First-principles data

- La₆Ti₃O₅Se₉ in C2/m, (2 0 1) face, top layer half a layer of Se, then La: DFT-r2SCAN workfunction 3.18 eV